{"compound": "Rb2NbPdS4", "space_group": "Fddd, orthorhombic", "method": "HSE06 hybrid DFT", "maximum absolute local magnetic moment on Pd (atomic-sphere integration) [μ_B]": 0.44}
{"compound": "Ca2Cu4GaSi3", "space_group": "P-4m2, tetragonal", "method": "r2SCAN meta-GGA", "distance between the nearest copper and silicon atoms [Å]": 2.36, "distance between the nearest copper and gallium atoms [Å]": 2.44, "distance between the nearest calcium and silicon atoms [Å]": 3.07}
{"compound": "Y5O4(SeO3)2Br3", "space_group": "C2/m, monoclinic", "method": "r2SCAN meta-GGA", "mean atomic volume [A^3/atom]": 16.8}
{"compound": "K4Ac3NpTe8", "space_group": "R-3m, rhombohedral", "method": "r2SCAN+rVV10", "Np magnetic moment [μ_B]": 3.87}